Computed values

We ran HSE06 on r2SCAN geometries on a Ga atom (bonded to 4 O; 3.26 Å from the defect) at an O vacancy (charge 0; the missing O was bonded to 3 Ga; nearest metals Ga at 1.4 Å, Ga at 1.6 Å, Ga at 2.6 Å, Ga at 3.3 Å and Ga at 3.3 Å) in amorphous Ga-Zn oxide (Ga:Zn = 5:1) (remark: such values missed their lab check; a learned potential made the glass; includes a lasting rearrangement of the glass) and found that its quadrupole interaction constant C_Q of the ⁷¹Ga nucleus is 26.0 MHz.